Formula, System, Method, Remark, Result
amorphous InGaZnO4 with 6.9 OH per nm², "reaction O-H* + GaMe3 → O-GaMe2* + CH4 (first ligand exchange), 1.16 nm² cell", r²SCAN+rVV10, this method missed its lab check on barriers; one patch of a glass that a learned potential made, ΔE‡ relative to the adsorbed reactants 0.65 eV; ΔETS (vs. separated reactants) -0.68 eV; ΔE‡_rev (adsorbed products → TS) 1.68 eV
"GaF3(01-12), fivefold site", "ligand transfer F* + NbCl5 → Cl* + NbFCl4, which hands Cl to a top Ga atom (originally bonded to 5 F), surface unit cell of 2.01 nm²", RPBE//r²SCAN+rVV10, r2SCAN+rVV10 missed its lab check on barriers; a lower path may exist; no saddle was found; the ligand ends on another atom, reaction barrier with respect to the adsorbed reactant -0.18 eV
otherwise H-covered Si(001)-2×1 with rebonded SB steps, "reaction Br* + H* → HBr(g) (recombinative desorption) at the two atoms of the upper terrace's last dimer (Si-Br and Ge-H), 4.73 nm² cell", HSE06-D3(BJ)//r²SCAN+rVV10 with a ωB97M-V cluster correction, r2SCAN+rVV10 missed its lab check on barriers; a lower path may exist; no saddle was found, energy barrier 2.82 eV
bare monoclinic HfO2(-111), "reaction SiH4 → SiH3* + H* (dissociative adsorption), 1.31 nm² cell", rev-vdW-DF2//r²SCAN+rVV10, r2SCAN+rVV10 missed its lab check on barriers; a higher saddle may lie on the way, ΔE‡ relative to the adsorbed reactants 0.18 eV; ΔETS (vs. separated reactants) -0.38 eV; energy barrier in the reverse direction 0.19 eV; effective activation barrier E_eff (maximum height of any state above any preceding state) 0.18 eV